First-principles data

Q: What does transition-state theory on PBEsol with r²SCAN+rVV10's prefactor give for a single Ir adatom at an A step (with a square microfacet), with Al in every second site of its edge, of Ir(111) (remark: the same calculation in r2SCAN+rVV10 missed its lab check on barriers; the adatom is metastable, as it's lower once it enters or rearranges the surface; the added element's arrangement is assumed)?
A: The hopping rate per path along the step edge, at its foot, at 25 °C is 1e-11 s⁻¹, the hopping rate per path along the step edge, at its foot, at 100 °C is 5.1e-07 s⁻¹, the hopping rate per path along the step edge, at its foot, at 250 °C is 0.12 s⁻¹ and the hopping rate per path along the step edge, at its foot, at 400 °C is 110 s⁻¹.

Task: estimate the rev-vdW-DF2 result for an ordered monolayer of the carboxylic acid C11H5F17O2 (R-COOH → RCOO* + ½ H2, R = 1H,1H,2H,2H-perfluorodecyl) on pristine Mo(110) (remark: not checked against measurements; a small difference, which magnifies errors; at one density or more, a carboxylate has bent over, and binds through its carbon too).
Answer: reaction energy ΔEr per molecule inserted into the monolayer (from 2.38 to 2.86 molecules/nm², negative if downhill) -2.5 eV and reaction energy ΔEr per molecule inserted into the monolayer (from 2.86 to 3.58 molecules/nm², negative if downhill) -3.0 eV

Q: What does r²SCAN+rVV10 give for the reaction AcOH → OAc* + H* (by O-H scission; AcOH = acetic acid) on amorphous Al2O3 with 7.2 OH/nm² (A = 1.11 nm² per cell) (remark: one patch of a glass that a learned potential made; the slab has a lower form)?
A: The Bader charge of the reacting Al atom at the transition state is 2.60 e and the Bader charge of the reacting H atom at the transition state is 0.63 e.

Q: What does GGA-PBEsol give for wurtzite AlN with Mg on 8.33% of the cation sites and Si on 8.33% of the cation sites ((0001) film at -2% biaxial strain, one quasi-random Al40Mg4Si4N48 cell) (remark: not checked against measurements)?
A: The longitudinal acoustic velocity along c (open circuit) is 11.06 km/s.

Task: estimate the RPBE//r²SCAN+rVV10 result for the removal of one surface atom as SiBr2(g) on Si(100)-(2×1), with one H on each dimer atom, after replacing 1.7 H per nm² by Br (1.18 nm² cell) (remark: not checked against measurements; an upper bound).
Answer: removal energy at the easiest site found, with any ligands taken from the surface 4.78 eV

Q: What does optB88-vdW//rev-vdW-DF2 give for the reaction Ru(chd)(CO)3* → Ru(chd)(CO)2* + CO* on Al-terminated RuAl(100) (chd: 1,3-cyclohexadiene) (remark: the same calculation in rev-vdW-DF2 missed its lab check; DFT didn't follow the whole path)?
A: The TS energy vs. gas-phase reactant is -1.06 eV.

Task: estimate the r²SCAN ΔSCF result for a random atom in amorphous indium gallium zinc oxide with an atomic ratio of In:Ga:Zn = 5:1:6 (non-defective) (remark: not checked against measurements; a learned potential made the glass).
Answer: mean Zn 2p binding energy of the 3 sites bound to 5 O minus that of all Zn atoms in the defect-free film -0.10 eV

Task: estimate the transition-state theory on ωB97M-V//r²SCAN+rVV10 result for the reaction Ru(tmm)(CO)3 → Ru(tmm)(CO)2* + CO (Ru(tmm)(CO)3 = tricarbonyl(trimethylenemethane)ruthenium) at a full inhibitor layer of ethanol (bound by EtOH + OH* → C2H5O* + H2O; 4.7 per nm²) on amorphous Ta2O5 with 4.7 OH/nm² (supercell area 1.27 nm², p_gas = 10 Pa) (remark: not checked against measurements; a surface atom is drawn up, over an unknown barrier; from a constrained structure, not a true saddle; one patch of a glass that a learned potential made; the slab has a lower form; with estimated vibrations).
Answer: log10(k/s⁻¹) from the adsorbed state at 250 °C -22.9